DFT results

Calculations on a vacancy of In next to a vacancy of P in zinc-blende InP in F-43m (charge -1, spin 1/2, about C3v symmetry, nucleus: P with 4 In at 2.53 to 2.58 Å, 2.53 Å from the atom with the most spin, mean of 3 alike) with PBEsol on HSE06 geometries (remark: this charge is never the stable one; the isotropic part lacks core polarization; in a test radical the isotropic part was over 25% off the all-electron value) yield an isotropic ³¹P hyperfine coupling a of 24.5 MHz and an axial ³¹P hyperfine coupling b (A∥ = a + 2b) of 9.90 MHz.